## Ba2Sr2IrRhO8 (Amm2)
DFT (LDA) results
remark: doubtful: it includes the strain energy of another functional's geometry
energy of mixing from BaSrIrO4 and BaSrRhO4 in the I4mm structure: -6.820 meV/atom